Simulation summary

Task: estimate the r2SCAN+rVV10 result for antipolar orthorhombic (Pbca) ZrO2 with La on 6.25% of the cation sites and compensating vacancies on 1.56% of the O sites (clamped to the polar phase's (111) plane at +3% biaxial strain, in its own lowest orientation, one quasi-random Zr30La2O63 cell).
Answer: mean Bader charge of La 2.17 e, mean Bader charge of Zr 2.68 e and mean Bader charge of O -1.35 e

Q: What does r2SCAN+rVV10 give for monoclinic (P21/c) HfO2 with La on 6.25% of the cation sites and Nb on 6.25% of the cation sites (clamped to the polar phase's (001) plane at 0% biaxial strain, in its own lowest orientation, one quasi-random Hf28La2Nb2O64 cell)?
A: The mean Bader charge of La is 2.13 e.

Q: What does r2SCAN+rVV10 give for antipolar orthorhombic (Pbca) Hf0.5Zr0.5O2 with La on 6.25% of cation sites, compensating vacancies on 1.56% and uncompensated vacancies on 3.12% of O sites (unstressed, disorder represented by a single Hf15Zr15La2O61 quasirandom cell)?
A: The mean Bader charge of La is 2.05 e, the mean Bader charge of Hf is 2.61 e, the mean Bader charge of Zr is 2.64 e and the mean Bader charge of O is -1.36 e.